DFT results

crystal & case & theory & remark & result \\
\hline
bond-breaking step CH₃OH* → CH₃O* + H* on oxygen-precovered ruthenium (0001), 5.9 O nm⁻² & surface cell area 1.02 nm² & r2SCAN+rVV10//rev-vdW-DF2 & the same calculation in rev-vdW-DF2 missed its lab check on clean surfaces' barriers; any barrier to entering the layer is left out & transition-state energy relative to the gas-phase reactant -0.09 eV \\
bond-breaking step SiH₄* → SiH₃* + H* on silicon-precovered molybdenum (321), 5.4 Si nm⁻² & surface cell area 1.11 nm² & optB88-vdW//rev-vdW-DF2 & the same calculation in rev-vdW-DF2 missed its lab check on clean surfaces' barriers & transition-state energy relative to the gas-phase reactant -1.44 eV \\
elementary step AlCl₃* → AlCl₂* + Cl* on the Al/Ni-terminated NiAl(110) surface precovered by 1.2 iPr-amd nm⁻² & 1.64 nm² cell, iPr-amd: N,N'-diisopropylacetamidinate & RPBE//rev-vdW-DF2 & the barrier may be too high, as the path starts above the reactants' lowest state & transition-state energy relative to the gas-phase reactant 0.50 eV \\
the reaction CH3OH* → CH2OH* + H* on Rh(111) precovered with 1.3 hfac per nm² & 1.57 nm² cell, hfac: hexafluoroacetylacetonate & rev-vdW-DF2 & this method missed its lab check on clean surfaces' barriers; any barrier to entering the layer is left out & transition-state energy relative to the gas-phase reactant -0.38 eV \\
HCOOH* → CHOH* + O* on Ir(111) precovered with 2.9 CH₂CHCH₂/nm² & surface cell area 1.03 nm² & RPBE//rev-vdW-DF2 & any barrier to entering the layer is left out & transition-state energy relative to the gas-phase reactant 1.65 eV \\
Si₃H₈* → SiH₃SiH₂SiH₂* + H* step on PtSi(011) with Si termination, axes b < a < c, and 5.1 F per nm² preadsorbed & surface cell area 1.58 nm² & r2SCAN+rVV10//rev-vdW-DF2 & the same calculation in rev-vdW-DF2 missed its lab check on clean surfaces' barriers; any barrier to entering the layer is left out & transition-state energy relative to the gas-phase reactant -0.20 eV \\
the reaction Ni(Me-amd)2* → Ni(Me-amd)* + Me-amd* on Ni/Si-terminated NiSi(111) precovered with 5.2 Cl per nm² & 1.54 nm² cell, Me-amd: N,N'-dimethylacetamidinate & r2SCAN+rVV10//rev-vdW-DF2 & the same calculation in rev-vdW-DF2 missed its lab check on clean surfaces' barriers; the saddle has no imaginary mode on a rigid slab; the surface itself rearranges; the layer rearranges into a higher form than its reference, and a lower one may exist; the search may have missed a lower arrangement of the layer & transition-state energy relative to the gas-phase reactant -4.12 eV; coverage-induced shift of the transition-state energy from its clean-surface value, both relative to the gas phase 0.97 eV \\
the reaction SiH3N(CH3)2* → N(CH3)2* + SiH3* on Ni-terminated δ-Ni2Si(100) (axes b < a < c) precovered with 5.7 Cl per nm² & 1.05 nm² cell & optB88-vdW//rev-vdW-DF2 & the same calculation in rev-vdW-DF2 missed its lab check on clean surfaces' barriers; the layer rearranges into a higher form than its reference, and a lower one may exist & transition-state energy relative to the gas-phase reactant -0.97 eV; coverage-induced shift of the transition-state energy from its clean-surface value, both relative to the gas phase 0.29 eV \\
the reaction SiH2I2* → SiHI2* + H* on Si-terminated tetragonal MoSi2(112) precovered with 8.1 Cl per nm² & 1.24 nm² cell & optB88-vdW//rev-vdW-DF2 & the same calculation in rev-vdW-DF2 missed its lab check on clean surfaces' barriers; the layer has a lower arrangement that the search missed; the surface itself rearranges; the layer rearranges into a higher form than its reference, and a lower one may exist; may include a further rebuilding of the surface & transition-state energy relative to the gas-phase reactant 1.76 eV \\
TaF₅* → TaF₄* + F* on Ta-precovered, Si-terminated TaSi₂(101̄2) (17.7 Ta/nm²) & surface cell area 1.53 nm² & r2SCAN+rVV10//rev-vdW-DF2 & the same calculation in rev-vdW-DF2 missed its lab check on clean surfaces' barriers; the layer has a lower arrangement that the search missed; the surface itself rearranges; a lower path, on which other bonds change too, may exist & transition-state energy relative to the gas-phase reactant -4.99 eV; coverage-induced shift of the transition-state energy from its clean-surface value, both relative to the gas phase -4.49 eV \\
reaction TiCpCl3* → Ti(cyclo[CCHCHCHCH])Cl3* + H* on Al-terminated Al3Ti(110) precovered with 7.1 CH3 per nm² & surface cell area 1.4 nm² & optB88-vdW//rev-vdW-DF2 & the same calculation in rev-vdW-DF2 missed its lab check on clean surfaces' barriers; the layer has a lower arrangement that the search missed; the search may have missed a lower arrangement of the layer; the layer is metastable & transition-state energy relative to the gas-phase reactant 1.68 eV \\
dissociation of adsorbed CuCl into Cu and Cl on the Al-terminated (001) surface of θ-CuAl₂ at a C₂H₅ precoverage of 6.2 nm⁻² & surface cell area 1.46 nm² & RPBE//rev-vdW-DF2 & the layer has a lower arrangement that the search missed; the surface itself rearranges; any barrier to entering the layer is left out & transition-state energy relative to the gas-phase reactant -0.74 eV \\
reaction Co(iPr-dad)2* → Co(iPr-dad)* + iPr-dad* on Co/Si-terminated CoSi(100) precovered with 0.6 iPr-dad per nm² & 1.56 nm² cell, iPr-dad: 1,4-diisopropyl-1,4-diazabutadiene & RPBE//rev-vdW-DF2 & close to its periodic image, so may depend on the cell's size; a lower path may have been missed; any barrier to entering the layer is left out; only an estimate, as no saddle converged & transition-state energy relative to the gas-phase reactant 4.03 eV \\
the reaction HCl* → Cl* + H* on Si-terminated CoSi2(111) precovered with 9.9 Cl per nm² & 1.12 nm² cell & optB88-vdW//rev-vdW-DF2 & the same calculation in rev-vdW-DF2 missed its lab check on clean surfaces' barriers; the layer has a lower arrangement that the search missed; the surface itself rearranges; counts from the reactant's rearranged layer; may include a further rebuilding of the surface & transition-state energy relative to the gas-phase reactant 0.89 eV; coverage-induced shift of the transition-state energy from its clean-surface value, both relative to the gas phase 0.87 eV \\
reaction Hf(N(CH3)2)3(Cp)* → Hf(CH3NCH2)(N(CH3)2)2(Cp)* + H* on Hf/N-terminated HfN(100) & - & RPBE//rev-vdW-DF2 & - & transition-state energy relative to the gas-phase reactant 2.06 eV \\
the reaction Al(acac)(CH3)2* → Al(acac)(CH3)* + CH3* on Pt(111) & acac: acetylacetonate & rev-vdW-DF2 & this method missed its lab check & transition-state energy relative to the gas-phase reactant -1.47 eV \\
the reaction RuCl4* → RuCl3* + Cl* on Ru/Si-terminated CsCl-type RuSi(110) precovered with 7.2 CH3 per nm² & 0.97 nm² cell & optB88-vdW//rev-vdW-DF2 & the same calculation in rev-vdW-DF2 missed its lab check on clean surfaces' barriers; the saddle has no imaginary mode on a rigid slab; the surface itself rearranges; the layer rearranges into a higher form than its reference, and a lower one may exist & transition-state energy relative to the gas-phase reactant -0.89 eV; coverage-induced shift of the transition-state energy from its clean-surface value, both relative to the gas phase 2.99 eV \\
reaction Ru(Me-amd)2(CO)2* → Ru(Me-amd)2(CO)* + CO* on Al-terminated RuAl(100) precovered with 1.9 Me-amd per nm² & 1.61 nm² cell, Me-amd: N,N'-dimethylacetamidinate & r2SCAN+rVV10//rev-vdW-DF2 & the same calculation in rev-vdW-DF2 missed its lab check on clean surfaces' barriers; any barrier to entering the layer is left out; DFT didn't follow the whole path & transition-state energy relative to the gas-phase reactant -1.34 eV \\
reaction Ti(N(CH3)2)2Cl2* → Ti(N(CH3)2)2Cl* + Cl* on Al-terminated γ-TiAl(110) precovered with 7.3 CH3 per nm² & surface cell area 1.37 nm² & rev-vdW-DF2 & this method missed its lab check on clean surfaces' barriers; the barrier may be far too high, as the path may not begin at the reactant's lowest pose; the surface itself rearranges; counts from the reactant's rearranged layer; any barrier to entering the layer is left out & transition-state energy relative to the gas-phase reactant 0.21 eV \\
elementary step SiHCl₃* → SiHCl₂* + Cl* on NbSi₂(101̄2) (Si termination) with CH₃ pre-adsorbed at 7.8 per nm² & surface cell area 1.53 nm² & rev-vdW-DF2 & this method missed its lab check on clean surfaces' barriers; the barrier may be too high, as the path starts above the reactants' lowest state; the surface itself rearranges; the layer rearranges into a higher form than its reference, and a lower one may exist; may include a further rebuilding of the surface; the barrier may be too low, as DFT didn't follow the whole path & transition-state energy relative to the gas-phase reactant 2.14 eV \\